DFT results

compound, method, remark, result
reaction CH2CHCHCHO* + O* → CH2CHCHCO* + OH* on the Ir(211) surface, harmonic transition-state theory on r2SCAN+rVV10//rev-vdW-DF2, the same calculation in rev-vdW-DF2 missed its lab check on barriers; a much lower path may exist, "log₁₀(k1/s⁻¹), forward step, per site with θ = 1 for each adsorbed reactant, T = 200 °C -11.9; log₁₀(k1/s⁻¹), forward step, per site with θ = 1 for each adsorbed reactant, T = 300 °C -7.5; log₁₀(k1/s⁻¹), forward step, per site with θ = 1 for each adsorbed reactant, T = 400 °C -4.5; log10 kb (s⁻¹ per site, unit coverages) at 300 °C -5.1"
decomposition of adsorbed CH3CH to adsorbed CH3 and adsorbed CH on the Mo(111) surface, harmonic transition-state theory on r2SCAN+rVV10//rev-vdW-DF2, the same calculation in rev-vdW-DF2 missed its lab check on barriers, "log10 k_fwd (s⁻¹) at 200 °C 4.8; log10 k_fwd (s⁻¹) at 300 °C 6.1; log10 k_fwd (s⁻¹) at 400 °C 7.1; log10 kb (s⁻¹ per site, unit coverages) at 300 °C -0.4"
CF* → C* + F* on Rh(111), harmonic transition-state theory on rev-vdW-DF2, this method missed its lab check on barriers, "log10 k_fwd (s⁻¹) at 200 °C -2.4; log10 k_fwd (s⁻¹) at 300 °C 0.3; log10 k_fwd (s⁻¹) at 400 °C 2.2; log10 kb (s⁻¹ per site, unit coverages) at 300 °C 3.5"
"Al–Cl bond cleavage in adsorbed AlCl on Ru(0001), leaving Al* and Cl*", harmonic transition-state theory on r2SCAN+rVV10//rev-vdW-DF2, the same calculation in rev-vdW-DF2 missed its lab check on barriers, "log10 k_fwd (s⁻¹) at 200 °C 5.9; log10 k_fwd (s⁻¹) at 300 °C 7.0; log10 k_fwd (s⁻¹) at 400 °C 7.7; log10 kb (s⁻¹ per site, unit coverages) at 300 °C 8.6; reactive sticking coefficient at 300 °C (log10) 0.0"
CHCHCCHO(a) → CHCHCCH(a) + O(a) on the Cu(111) facet, harmonic transition-state theory on rev-vdW-DF2, this method missed its lab check on barriers, "log10 k_fwd (s⁻¹) at 200 °C -7.2; log10 k_fwd (s⁻¹) at 300 °C -3.7; log10 k_fwd (s⁻¹) at 400 °C -1.2; log10 kb (s⁻¹ per site, unit coverages) at 300 °C 3.9"